Computed values

With Boltzmann equation in r2SCAN+rVV10, we obtain for Na2MgSi [F-43m] a Wigner coherence term as a fraction of the total lattice thermal conductivity at 300 K (r2SCAN, Boltzmann transport) of 13.18 %, a lattice thermal conductivity anisotropy ratio κ_max/κ_min at 300 K (BTE, r2SCAN) of 1.00, a minimum over directions of the lattice thermal conductivity κl at 300 K from r2SCAN Boltzmann transport of 1.94 W m-1 K-1, a mean ratio of phonon line width to phonon frequency at 300 K (DFT-BTE, r2SCAN) of 4.00 % and a mean κ_lat at T = 300 K obtained by solving the phonon Boltzmann equation with r2SCAN force constants of 1.94 W m-1 K-1.